{"formula": "Ga-Zn-O in the amorphous phase (Ga:Zn at. ratio 2:1)", "case": "O atom (bonded to 3 Ga and 1 Zn; 2.95 Å from the defect) at interstitial H (charge -1; as H on metal; nearest metals Ga at 1.5 Å, Zn at 2.4 Å, Ga at 2.5 Å, Ga at 2.9 Å and Ga at 3.3 Å)", "xc": "r2SCAN", "remark": "not checked against measurements; a learned potential made the glass; usually not the lowest form at this charge; without the cell's charged background, about 0.2 eV higher per unit of positive charge; with the core hole its sign may differ", "initial-state O 1s core-level binding energy shift relative to the O average in the defect-free film [eV]": 0.26, "initial-state ΔBE(O 1s) vs. the same atom without the defect [eV]": 0.04}
{"formula": "amorphous form of Ga2O3", "case": "O atom (bonded to 3 Ga; 3.26 Å from the defect) at interstitial H (charge -1; as a hydroxyl; nearest metals Ga at 2.4 Å, Ga at 2.5 Å, Ga at 2.6 Å, Ga at 2.6 Å and Ga at 2.9 Å)", "xc": "r2SCAN", "remark": "not checked against measurements; a learned potential made the glass; metals trap two of the electrons; includes a lasting rearrangement of the glass; without the cell's charged background, about 0.2 eV higher per unit of positive charge; with the core hole its sign may differ", "initial-state O 1s core-level binding energy shift relative to the O average in the defect-free film [eV]": -0.20, "initial-state ΔBE(O 1s) vs. the same atom without the defect [eV]": -0.65}
{"formula": "amorphous In-Ga oxide (In:Ga = 1:5)", "case": "O atom (bonded to 3 Ga; 3.68 Å from the defect) at an O vacancy with one H 2.9 Å away (charge -1; as H on metal; the missing O was bonded to 4 Ga; the metals nearest to the vacant site are Ga at 1.4 Å, Ga at 1.5 Å, Ga at 2.4 Å, Ga at 3.5 Å and Ga at 3.8 Å)", "xc": "r2SCAN", "remark": "not checked against measurements; a learned potential made the glass; metals trap two of the electrons, and in HSE06 such forms are almost never as stable as charge +1; without the cell's charged background, about 0.2 eV higher per unit of positive charge; with the core hole its sign may differ", "initial-state O 1s core-level binding energy shift relative to the O average in the defect-free film [eV]": -0.17, "initial-state ΔBE(O 1s) vs. the same atom without the defect [eV]": -0.35}
{"formula": "a-InGaZnO (In:Ga:Zn = 3:1:2)", "case": "interstitial H (charge +1)", "xc": "r2SCAN", "remark": "not checked against measurements; a learned potential made the glass; without the cell's charged background, about 0.2 eV higher per unit of positive charge; with the core hole its sign may differ; some sites aren't minima in HSE06; some sites include a lasting rearrangement of the glass", "initial-state O 1s core-level shift (CLS) in binding energy versus the same atoms in the pristine host, averaged first over non-OH O within a 4 Å radius of the defect and then over 29 defect sites [eV]": 0.07, "initial-state chemical shift of the O 1s binding energy (average for O up to 4 Å from the defect, OH groups excluded, relative to their own defect-free values, lower end of the range over 29 sites) [eV]": -0.08, "initial-state O 1s BE shift (avg. over non-OH O within 4 Å of the defect vs. same atoms without it, max. of 29 sites) [eV]": 0.26}
{"formula": "In-Zn-O in the amorphous phase (In:Zn at. ratio 1:2)", "case": "O atom (bonded to 1 In and 3 Zn; to 2 In and 2 Zn without the defect; 3.62 Å from the defect) at interstitial H (charge -1; as a hydroxyl; nearest metals In at 2.5 Å, In at 2.6 Å, In at 2.8 Å, In at 2.9 Å and In at 3.3 Å)", "xc": "r2SCAN", "remark": "not checked against measurements; a learned potential made the glass; metals trap two of the electrons, and in HSE06 such forms are almost never as stable as charge +1; includes a lasting rearrangement of the glass; without the cell's charged background, about 0.2 eV higher per unit of positive charge; with the core hole its sign may differ", "initial-state O 1s core-level binding energy shift relative to the O average in the defect-free film [eV]": -0.37, "initial-state ΔBE(O 1s) vs. the same atom without the defect [eV]": -0.21}
{"formula": "amorphous In-Ga-Zn oxide (In:Ga:Zn = 2:1:2)", "case": "O atom (bonded to 1 In, 1 Ga and 1 Zn; 3.03 Å from the defect) at interstitial H (charge +1; as a hydroxyl; nearest metals Ga at 2.4 Å, Zn at 2.4 Å, Ga at 2.9 Å, Zn at 3.0 Å and In at 3.3 Å)", "xc": "r2SCAN", "remark": "not checked against measurements; a learned potential made the glass; without the cell's charged background, about 0.2 eV higher per unit of positive charge; with the core hole its sign may differ", "initial-state O 1s core-level binding energy shift relative to the O average in the defect-free film [eV]": -0.45, "initial-state ΔBE(O 1s) vs. the same atom without the defect [eV]": 0.07}
{"formula": "In-Ga-O in the amorphous phase (In:Ga at. ratio 2:1)", "case": "O atom (bonded to 1 In and 2 Ga; 3.98 Å from the defect) at interstitial H (charge -1; as H on metal; nearest metals Ga at 1.6 Å, In at 2.1 Å, Ga at 3.0 Å, Ga at 3.1 Å and Ga at 3.4 Å)", "xc": "r2SCAN", "remark": "not checked against measurements; a learned potential made the glass; usually not the lowest form at this charge; without the cell's charged background, about 0.2 eV higher per unit of positive charge; with the core hole its sign may differ", "initial-state O 1s core-level binding energy shift relative to the O average in the defect-free film [eV]": 0.13, "initial-state ΔBE(O 1s) vs. the same atom without the defect [eV]": 0.02}
{"formula": "amorphous InGaZnO4 generated with a cooling rate of 3 K/ps", "case": "O atom (neighbours Zn at 1.96 Å (which has 5 O), Zn at 1.99 Å (4 O), Zn at 2.00 Å (4 O), In at 2.21 Å (6 O)), non-defective cell, melt-quench realization 6", "xc": "r2SCAN", "remark": "not checked against measurements; a learned potential made the glass", "initial-state O 1s core-level binding energy shift relative to the O average in the defect-free film [eV]": -0.25}
{"formula": "amorphous In-Ga-Zn oxide (In:Ga:Zn = 3:2:1)", "case": "O atom (bonded to 2 In, 1 Ga and 1 Zn; 3.08 Å from the defect) at an O vacancy (charge +2; the missing O was bonded to 2 In, 1 Ga and 1 Zn; nearest metals In at 2.3 Å, In at 2.3 Å, Ga at 2.3 Å, Zn at 2.4 Å and Ga at 3.6 Å)", "xc": "r2SCAN", "remark": "not checked against measurements; a learned potential made the glass; includes a lasting rearrangement of the glass; without the cell's charged background, about 0.2 eV higher per unit of positive charge; with the core hole its sign may differ", "initial-state O 1s core-level binding energy shift relative to the O average in the defect-free film [eV]": 0.44, "initial-state ΔBE(O 1s) vs. the same atom without the defect [eV]": 0.26}
{"formula": "amorphous In-Zn oxide (In:Zn = 1:3)", "case": "O atom (neighbours Zn at 1.92 Å (which has 4 O), Zn at 1.96 Å (3 O), In at 2.12 Å (5 O), Zn at 2.27 Å (3 O); 2.71 Å from the defect) at interstitial H (charge -1; as H on metal; nearest metals Zn at 1.6 Å, Zn at 1.7 Å, In at 3.0 Å, Zn at 3.0 Å and In at 3.1 Å)", "xc": "r2SCAN", "remark": "not checked against measurements; a learned potential made the glass; the structure isn't a minimum in HSE06; usually not the lowest form at this charge; without the cell's charged background, about 0.2 eV higher per unit of positive charge; with the core hole its sign may differ", "initial-state O 1s core-level binding energy shift relative to the O average in the defect-free film [eV]": -0.29, "initial-state ΔBE(O 1s) vs. the same atom without the defect [eV]": -0.59}
{"formula": "a-InGaZnO (In:Ga:Zn = 2:3:1)", "case": "O atom (of a hydroxyl; neighbours Ga at 1.87 Å (which has 4 O), In at 2.26 Å (5 O), In at 2.45 Å (5 O); H at 1.032 Å; 1.03 Å from the defect) at interstitial H (charge -1; as a hydroxyl; nearest metals Ga at 2.3 Å, Ga at 2.4 Å, In at 2.7 Å, In at 2.8 Å and In at 3.0 Å)", "xc": "r2SCAN", "remark": "not checked against measurements; a learned potential made the glass; metals trap two of the electrons, and in HSE06 such forms are almost never as stable as charge +1; includes a lasting rearrangement of the glass; without the cell's charged background, about 0.2 eV higher per unit of positive charge; with the core hole its sign may differ", "initial-state O 1s core-level binding energy shift relative to the O average in the defect-free film [eV]": 0.89, "initial-state ΔBE(O 1s) vs. the same atom without the defect [eV]": 1.03}
{"formula": "amorphous form of In2O3", "case": "O atom (bonded to 4 In; 2.92 Å from the defect) at an O vacancy (charge +2; the missing O was bonded to 4 In; nearest metals In at 2.5 Å, In at 2.5 Å, In at 2.5 Å, In at 2.7 Å and In at 3.5 Å)", "xc": "r2SCAN", "remark": "not checked against measurements; a learned potential made the glass; without the cell's charged background, about 0.2 eV higher per unit of positive charge; with the core hole its sign may differ", "initial-state O 1s core-level binding energy shift relative to the O average in the defect-free film [eV]": 0.53, "initial-state ΔBE(O 1s) vs. the same atom without the defect [eV]": 0.27}
{"formula": "a-InGaZnO (In:Ga:Zn = 10:1:1)", "case": "O atom (bonded to 2 In, 1 Ga and 1 Zn; to 3 In and 1 Ga without the defect; 2.03 Å from the defect) at an O vacancy holding two H (charge 0; as two H on metals; the missing O was bonded to 2 Ga and 1 Zn; nearest metals Ga at 1.6 Å, Ga at 2.1 Å, Zn at 2.1 Å, Ga at 3.2 Å and In at 3.5 Å)", "xc": "r2SCAN", "remark": "not checked against measurements; a learned potential made the glass; includes a lasting rearrangement of the glass; with the core hole its sign may differ", "initial-state O 1s core-level binding energy shift relative to the O average in the defect-free film [eV]": 0.70, "initial-state ΔBE(O 1s) vs. the same atom without the defect [eV]": 0.48}
{"formula": "In-Zn-O in the amorphous phase (In:Zn at. ratio 2:1)", "case": "O atom (bonded to 3 In and 1 Zn; 3.82 Å from the defect) at an O vacancy with one H 2.8 Å away (charge -1; as H on metal; the missing O was bonded to 3 In; the metals nearest to the vacant site are In at 1.4 Å, Zn at 2.0 Å, Zn at 2.4 Å, In at 2.5 Å and Zn at 3.2 Å)", "xc": "r2SCAN", "remark": "not checked against measurements; a learned potential made the glass; the structure isn't a minimum in HSE06; it may ionize in a larger cell; metals trap two of the electrons, and in HSE06 such forms are almost never as stable as charge +1; without the cell's charged background, about 0.2 eV higher per unit of positive charge; with the core hole its sign may differ", "initial-state O 1s core-level binding energy shift relative to the O average in the defect-free film [eV]": -0.08, "initial-state ΔBE(O 1s) vs. the same atom without the defect [eV]": 0.09}
{"formula": "amorphous In-Ga-Zn oxide (In:Ga:Zn = 4:1:1)", "case": "O atom (neighbours Ga at 1.83 Å (which has 4 O), Zn at 2.02 Å (4 O), In at 2.09 Å (5 O); 2.58 Å from the defect) at an O vacancy (charge +2; the missing O was bonded to 2 In, 1 Ga and 1 Zn; nearest metals Zn at 2.2 Å, Ga at 2.3 Å, In at 2.5 Å, In at 2.5 Å and Ga at 3.2 Å)", "xc": "r2SCAN", "remark": "not checked against measurements; a learned potential made the glass; includes a lasting rearrangement of the glass; without the cell's charged background, about 0.2 eV higher per unit of positive charge; with the core hole its sign may differ", "initial-state O 1s core-level binding energy shift relative to the O average in the defect-free film [eV]": 0.21, "initial-state ΔBE(O 1s) vs. the same atom without the defect [eV]": 0.35}
{"formula": "amorphous In-Zn oxide (In:Zn = 5:1)", "case": "O atom (of a hydroxyl; neighbours In at 2.18 Å (which has 4 O), In at 2.32 Å (6 O), In at 2.32 Å (6 O); H at 0.979 Å; 0.98 Å from the defect) at interstitial H (charge -1; as a hydroxyl; nearest metals In at 2.4 Å, In at 2.7 Å, In at 2.8 Å, In at 2.8 Å and Zn at 3.2 Å)", "xc": "r2SCAN", "remark": "not checked against measurements; a learned potential made the glass; it may ionize in a larger cell; metals trap two of the electrons, and in HSE06 such forms are almost never as stable as charge +1; includes a lasting rearrangement of the glass; without the cell's charged background, about 0.2 eV higher per unit of positive charge; with the core hole its sign may differ", "initial-state O 1s core-level binding energy shift relative to the O average in the defect-free film [eV]": 1.59, "initial-state ΔBE(O 1s) vs. the same atom without the defect [eV]": 1.07}
{"formula": "Ga-Zn-O in the amorphous phase (Ga:Zn at. ratio 1:1)", "case": "O atom (bonded to 1 Ga and 3 Zn; 3.46 Å from the defect) at an O vacancy with one H 2.2 Å away (charge -1; as H on metal; the missing O was bonded to 1 Ga and 3 Zn; the metals nearest to the vacant site are Zn at 1.5 Å, Zn at 1.9 Å, Zn at 2.1 Å, Ga at 2.3 Å and Ga at 3.4 Å)", "xc": "r2SCAN", "remark": "not checked against measurements; a learned potential made the glass; the structure isn't a minimum in HSE06; metals trap two of the electrons; without the cell's charged background, about 0.2 eV higher per unit of positive charge; with the core hole its sign may differ", "initial-state O 1s core-level binding energy shift relative to the O average in the defect-free film [eV]": -0.24, "initial-state ΔBE(O 1s) vs. the same atom without the defect [eV]": -0.47}
{"formula": "a-InGaZnO (In:Ga:Zn = 1:1:2)", "case": "O atom (bonded to 2 In, 1 Ga and 2 Zn; 3.29 Å from the defect) at an O vacancy with one H 3.1 Å away (charge -1; as H on metal; the missing O was bonded to 2 Ga and 1 Zn; the metals nearest to the vacant site are In at 1.8 Å, Zn at 2.1 Å, Ga at 2.7 Å, In at 3.0 Å and Ga at 3.1 Å)", "xc": "r2SCAN", "remark": "not checked against measurements; a learned potential made the glass; it may ionize in a larger cell; metals trap two of the electrons, and in HSE06 such forms are almost never as stable as charge +1; without the cell's charged background, about 0.2 eV higher per unit of positive charge; with the core hole its sign may differ", "initial-state O 1s core-level binding energy shift relative to the O average in the defect-free film [eV]": -0.59, "initial-state ΔBE(O 1s) vs. the same atom without the defect [eV]": -0.58}
{"formula": "a-InGaZnO (In:Ga:Zn = 1:1:4)", "case": "O atom (bonded to 2 Ga and 2 Zn; 3.69 Å from the defect) at an O vacancy (charge 0; the missing O was bonded to 4 Zn; nearest metals Zn at 1.6 Å, Zn at 1.7 Å, Zn at 1.8 Å, Zn at 1.8 Å and Ga at 3.5 Å)", "xc": "r2SCAN", "remark": "not checked against measurements; a learned potential made the glass; with the core hole its sign may differ", "initial-state O 1s core-level binding energy shift relative to the O average in the defect-free film [eV]": -0.12, "initial-state ΔBE(O 1s) vs. the same atom without the defect [eV]": -0.04}
{"formula": "amorphous In-Ga-Zn oxide (In:Ga:Zn = 5:1:6)", "case": "O atom (neighbours Ga at 2.00 Å (which has 5 O), Zn at 2.01 Å (4 O), In at 2.06 Å (4 O), Zn at 2.06 Å (4 O); 1.72 Å from the defect) at an O vacancy (charge +2; the missing O was bonded to 2 In and 2 Zn; nearest metals Zn at 2.2 Å, In at 2.2 Å, Zn at 2.6 Å, In at 2.6 Å and Ga at 3.3 Å)", "xc": "r2SCAN", "remark": "not checked against measurements; a learned potential made the glass; without the cell's charged background, about 0.2 eV higher per unit of positive charge; with the core hole its sign may differ", "initial-state O 1s core-level binding energy shift relative to the O average in the defect-free film [eV]": 1.18, "initial-state ΔBE(O 1s) vs. the same atom without the defect [eV]": 0.99}
{"formula": "a-InGaZnO (In:Ga:Zn = 3:1:1)", "case": "O atom (bonded to 3 In and 1 Zn; 2.78 Å from the defect) at interstitial H (charge -1; as H on metal; nearest metals Zn at 1.9 Å, In at 1.9 Å, In at 2.1 Å, In at 3.1 Å and In at 3.2 Å)", "xc": "r2SCAN", "remark": "not checked against measurements; a learned potential made the glass; usually not the lowest form at this charge; includes a lasting rearrangement of the glass; without the cell's charged background, about 0.2 eV higher per unit of positive charge; with the core hole its sign may differ", "initial-state O 1s core-level binding energy shift relative to the O average in the defect-free film [eV]": 0.20, "initial-state ΔBE(O 1s) vs. the same atom without the defect [eV]": 0.09}
{"formula": "amorphous In-Ga-Zn oxide (In:Ga:Zn = 1:4:1)", "case": "O atom (neighbours Ga at 1.84 Å (which has 4 O), Ga at 1.96 Å (5 O), In at 2.11 Å (5 O)), defect-free, quenched sample 3", "xc": "r2SCAN", "remark": "not checked against measurements; a learned potential made the glass", "initial-state O 1s core-level binding energy shift relative to the O average in the defect-free film [eV]": -0.35}
{"formula": "amorphous In-Ga oxide (In:Ga = 1:2)", "case": "O atom (bonded to 1 In and 2 Ga; 3.38 Å from the defect) at interstitial H (charge +1; as a hydroxyl; nearest metals Ga at 2.4 Å, In at 2.6 Å, Ga at 3.1 Å, Ga at 3.2 Å and In at 3.2 Å)", "xc": "r2SCAN", "remark": "not checked against measurements; a learned potential made the glass; includes a lasting rearrangement of the glass; without the cell's charged background, about 0.2 eV higher per unit of positive charge; with the core hole its sign may differ", "initial-state O 1s core-level binding energy shift relative to the O average in the defect-free film [eV]": -0.01, "initial-state ΔBE(O 1s) vs. the same atom without the defect [eV]": 0.08}
{"formula": "a-InGaZnO (In:Ga:Zn = 1:2:1)", "case": "O atom (bonded to 1 In and 3 Zn; 3.56 Å from the defect) at interstitial H (charge -1; as H on metal; nearest metals Ga at 1.6 Å, Zn at 2.2 Å, Zn at 2.6 Å, Ga at 3.1 Å and Ga at 3.2 Å)", "xc": "r2SCAN", "remark": "not checked against measurements; a learned potential made the glass; usually not the lowest form at this charge; includes a lasting rearrangement of the glass; without the cell's charged background, about 0.2 eV higher per unit of positive charge; with the core hole its sign may differ", "initial-state O 1s core-level binding energy shift relative to the O average in the defect-free film [eV]": -0.45, "initial-state ΔBE(O 1s) vs. the same atom without the defect [eV]": -0.08}